First-principles data

rock-salt MgO supercell with 1 of its 16 Mg atoms replaced by Be, (001) film, +1% biaxial epitaxial strain, Cm phase, apc ≤ bpc by LDA (remark: not checked against measurements) -> cell length a 4.188 Å, cell length b 4.188 Å, cell parameter along the c axis 4.122 Å, V/f.u. 18.07 Å3, maximum absolute deviation of the lattice angles α, β, γ from 90° 0.2 degrees